Crystal; Space group; Theory; Result
orthorhombic Ba3Zn; Cmcm; r2SCAN+rVV10; "average QTAIM atomic volume of Ba 47.1 Å^3; average QTAIM atomic volume of Zn 48.9 Å^3"
hexagonal Ba2IrO6; P63mc; r²SCAN; "average QTAIM atomic volume of Ba 21.9 Å^3; average QTAIM atomic volume of Ir 9.4 Å^3; average QTAIM atomic volume of O 13.1 Å^3"
tetragonal KNaLaNbO5; P4/nmm; r²SCAN; "average QTAIM atomic volume of K 20.4 Å^3; average QTAIM atomic volume of Na 8.3 Å^3; average QTAIM atomic volume of La 17.9 Å^3; average QTAIM atomic volume of Nb 10.4 Å^3; average QTAIM atomic volume of O 16.4 Å^3"
cubic FrK2As; Fm-3m; r2SCAN+rVV10; "average QTAIM atomic volume of Fr 41.7 Å^3; average QTAIM atomic volume of K 22.1 Å^3; average QTAIM atomic volume of As 56.3 Å^3"
tetragonal Cu4Au4Sn; I4/m; r²SCAN; "average QTAIM atomic volume of Cu 11.6 Å^3; average QTAIM atomic volume of Au 19.3 Å^3; average QTAIM atomic volume of Sn 18.5 Å^3"
orthorhombic BiCuO2; Immm; r²SCAN; "average QTAIM atomic volume of Bi 19.9 Å^3; average QTAIM atomic volume of Cu 18.4 Å^3; average QTAIM atomic volume of O 13.8 Å^3"
TiNbPd; P-3m1; r²SCAN; "average QTAIM atomic volume of Ti 11.3 Å^3; average QTAIM atomic volume of Nb 17.3 Å^3; average QTAIM atomic volume of Pd 19.6 Å^3"
triclinic C16H18ClNO2S; P-1; r2SCAN+rVV10; "average QTAIM atomic volume of C 9.5 Å^3; average QTAIM atomic volume of H 6.4 Å^3; average QTAIM atomic volume of O 17.3 Å^3; average QTAIM atomic volume of N 12.9 Å^3; average QTAIM atomic volume of S 14.5 Å^3; average QTAIM atomic volume of Cl 29.8 Å^3"